Crystal & Space group & System & Theory & Remark & Result & measured \\
\hline
CaFe2O4-type BaDy2O4 & - & - & r²SCAN+rVV10 & 4f moments left out & magnetic moment 0.00 μB/atom & - \\
Ti2ZnC MAX phase & - & - & r2SCAN meta-GGA & - & spread of the superconducting gap over the Fermi surface in r2SCAN, with any correction for spin-orbit coupling 184 %; London penetration depth without defects in r2SCAN, with any correction for spin-orbit coupling 56 nm; coherence length without defects in r2SCAN, with any correction for spin-orbit coupling 986 nm; product of λ and the phonons' mean square energy in r2SCAN, with any correction for spin-orbit coupling 419 meV²; logarithmic mean energy of the phonons that couple in r2SCAN, with any correction for spin-orbit coupling 15.5 meV & - \\
Mg3ZnSe4 & #31 & - & r²SCANh & - & calculated least direct gap 3.53 eV; calculated band gap with spin-orbit coupling 3.42 eV; density 3.72 g/cm³; energy above competing phases 10 meV/atom & - \\
Cu2ZnSnSe2S2 & #42 & - & r2SCAN meta-GGA & - & magnetic moment 0.00 μB/atom & - \\
TaRhGe & Pnma & - & r2SCAN meta-GGA & - & magnetic moment 0.00 μB/atom & - \\
Sr3Ag4Ga4 & Immm & (101) surface & r2SCAN meta-GGA & - & surface energy 0.82 J/m2 & - \\
AgCu2SbS4 & #121 & - & r2SCAN meta-GGA & - & free path beyond which half of the heat is carried at 300 K by the Boltzmann equation in r2SCAN 21.4 nm; share of the heat-carrying phonons' scattering that is by four-phonon collisions at 300 K by the Boltzmann equation in r2SCAN 30.7 % & - \\
Sc4Mg3Cu & #123 & - & vdW-DF-cx & - & volume 21.5 Å³/atom & - \\
AlGeO3 & P-31m & - & Boltzmann equation in the hybrid HSE06 & - & share of the lattice thermal conductivity that is tunnelling between modes at 300 K by the Boltzmann equation in HSE06 1.00 %; ratio of the best direction's lattice thermal conductivity to the worst's at 300 K by the Boltzmann equation in HSE06 1.50; lattice thermal conductivity in its worst direction at 300 K by the Boltzmann equation in HSE06 33.86 W/(m K); mean width of the phonons, as a share of their frequency, at 300 K by the Boltzmann equation in HSE06 0.60 %; mean lattice thermal conductivity in HSE06 at 300 K 45.05 W/(m K) & - \\
BaZnSn3 & #107 & - & r2SCAN meta-GGA & - & bulk modulus 46 GPa & - \\
FeGa(101) surface & #123 & - & r2SCAN meta-GGA & - & surface energy 1.22 J/m2 & - \\
HgZnBe2Se4 & #121 & - & r²SCAN+rVV10 & - & bulk modulus 70 GPa & - \\
Y3Au3Sb4 & #220 & - & r²SCAN+rVV10 & - & calculated band gap 0.78 eV & - \\
MoAlSi(0001) surface & #153 & - & r2SCAN meta-GGA & - & surface energy 2.21 J/m2 & - \\
TmAgTe2 & #113 & - & r2SCAN meta-GGA & 4f moments left out & magnetic moment 0.00 μB/atom & - \\
Ni2GeO4 & #227 & temperature: 300, mass of: Ni, mass: 24.3 & Boltzmann equation in r²SCAN+U, with Ni's mass set to 24.3 & without scattering by spins & mean lattice thermal conductivity at 300 K by the Boltzmann equation in r2SCAN+U, with one element's mass changed 35.97 W/(m K); lattice thermal conductivity in its best direction at 300 K by the Boltzmann equation in r2SCAN+U, with one element's mass changed 35.97 W/(m K); lattice thermal conductivity in its worst direction at 300 K by the Boltzmann equation in r2SCAN+U, with one element's mass changed 35.97 W/(m K); ratio of the best direction's lattice thermal conductivity to the worst's at 300 K by the Boltzmann equation in r2SCAN+U, with one element's mass changed 1.00; mean lattice thermal conductivity with one isotope of each element at 300 K by the Boltzmann equation in r2SCAN+U, with one element's mass changed 37.77 W/(m K); lattice thermal conductivity along a at 300 K by the Boltzmann equation in r2SCAN+U, with one element's mass changed 35.97 W/(m K) & - \\
HfTa5Mo6(101) surface & #71 & - & r²SCAN+rVV10 & - & surface energy 3.33 J/m2 & - \\
Sb2Te3 & Pnma & - & r²SCAN+rVV10 & - & magnetic moment 0.00 μB/atom & - \\
Na2MgGeO4 & #7 & temperature: 300, mass of: Na, mass: 69.0 & Boltzmann equation in the hybrid HSE06, with Na's mass set to 69 & - & share of the lattice thermal conductivity that is tunnelling between modes at 300 K by the Boltzmann equation in HSE06, with one element's mass changed 7.00 %; share of the heat-carrying phonons' scattering that is by four-phonon collisions at 300 K by the Boltzmann equation in HSE06, with one element's mass changed 7.0 %; free path beyond which half of the heat is carried at 300 K by the Boltzmann equation in HSE06, with one element's mass changed 76.6 nm; lattice thermal conductivity along a at 300 K by the Boltzmann equation in HSE06, with one element's mass changed 4.97 W/(m K); lattice thermal conductivity along b at 300 K by the Boltzmann equation in HSE06, with one element's mass changed 4.59 W/(m K); lattice thermal conductivity along c at 300 K by the Boltzmann equation in HSE06, with one element's mass changed 5.36 W/(m K) & - \\
CuZnGa4 & I4/mcm & - & r2SCAN meta-GGA & - & root-mean-square Fermi velocity 10.80 10⁵ m/s; plasma frequency along a 6.26 eV; plasma frequency along b 6.26 eV; plasma frequency along c 7.62 eV & - \\
Ruddlesden-Popper Ba2ZrO4 & - & - & r²SCAN+rVV10 & - & shear modulus 60 GPa; Young's modulus 156 GPa & - \\
Ba3Bi4O12 & #229 & - & r2SCAN meta-GGA & - & root-mean-square Fermi velocity 8.93 10⁵ m/s; plasma frequency along a 3.16 eV; plasma frequency along b 3.16 eV; plasma frequency along c 3.16 eV & - \\
KTaWO6 & #46 & - & r²SCAN+rVV10 & - & bulk modulus 96 GPa & - \\
β-Al2TiO5 & #63 & - & Boltzmann equation in the hybrid HSE06 & - & share of the lattice thermal conductivity that is tunnelling between modes at 300 K by the Boltzmann equation in HSE06 8.00 %; lattice thermal conductivity in HSE06 at 300 K in the worst direction 10.4 W/(m K); mean width of the phonons, as a share of their frequency, at 300 K by the Boltzmann equation in HSE06 2.80 %; mean lattice thermal conductivity at 300 K by the Boltzmann equation in HSE06 11.43 W/(m K) & thermal conductivity = 2 W/(m K) \\